DFT results

According to r2SCAN, a (131)-oriented surface of MnPt5 [Cmmm] has a γ_surf of 1.74 J m⁻².
At the r2SCAN level, the (001) surface of CrGa4 [Pnnm] shows a γ_surf of 0.85 J m⁻².
According to r²SCAN+rVV10, the (011) surface of PdSe6I2 [P-1] has a γ_surf of 0.19 J m⁻².
At the r2SCAN level, a (10-11)-oriented surface of Hf6RuGa2 [P-62m] shows a γ_surf of 2.01 J m⁻².
At the r2SCAN level, a (10-10)-oriented surface of Li5PS [P6_3/mmc] shows a γ_surf of 0.46 J m⁻².
According to r2SCAN, a (100)-oriented surface of spinel CdAl2O4 (remark: may be polar) has a γ_surf of 1.84 J m⁻².
At the r2SCAN level, a (331)-oriented surface of half-Heusler TiPtSn (remark: may be polar) shows a γ_surf of 1.88 J m⁻².
At the r2SCAN level, a (001)-oriented surface of InO(OH) [Pmn2_1] (remark: may be polar) shows a γ_surf of 0.94 J m⁻².
According to r2SCAN, the (112) surface of Mg5SeS4 [I4/mmm] has a γ_surf of 0.52 J m⁻².
According to r2SCAN, a (210)-oriented surface of Cu2B2SeS3 [C2] has a γ_surf of 0.44 J m⁻².
According to r2SCAN, a (103)-oriented surface of SmPtGe2 [Immm] has a γ_surf of 1.08 J m⁻².
According to r2SCAN, a (110)-oriented surface of Ti2NbZn [P4/mmm] has a γ_surf of 1.94 J m⁻².
At the r2SCAN level, a (110)-oriented surface of HfNi4As2 [P4_2/mnm] (treated as non-magnetic) shows a γ_surf of 1.54 J m⁻².
At the r2SCAN level, a (21-31)-oriented surface of beta-Nb2N shows a γ_surf of 2.68 J m⁻².
According to r2SCAN, a (11-2)-oriented surface of Ti2VO5 [C2/c] has a γ_surf of 1.38 J m⁻².
At the r2SCAN level, a (10-10)-oriented surface of Ti3InC2 MAX phase shows a γ_surf of 2.03 J m⁻².
According to r2SCAN, a (20-1)-oriented surface of Tb3CoNi [C2/m] has a γ_surf of 0.98 J m⁻².
According to r²SCAN+rVV10, a (102)-oriented surface of MgHgZn2Te4 [I-42m] has a γ_surf of 0.39 J m⁻².
At the r2SCAN level, the (111) surface of ZrCd7 [Fm-3m] shows a γ_surf of 0.73 J m⁻².
At the r²SCAN+rVV10 level, the (120) surface of SiI2Br [Pnma] shows a γ_surf of 0.12 J m⁻².
At the r2SCAN level, a (100)-oriented surface of LiAu7Al2 [I4/mmm] shows a γ_surf of 0.95 J m⁻².
At the r²SCAN+rVV10 level, a (21-30)-oriented surface of BiInO2 [P6_3/mmc] shows a γ_surf of 1.02 J m⁻².
At the r²SCAN+D4 level, a (110)-oriented surface of C18S2F10 [P-1] shows a γ_surf of 0.08 J m⁻².
At the r2SCAN level, the (121) surface of Au2ZrAl [Pmmn] shows a γ_surf of 1.34 J m⁻².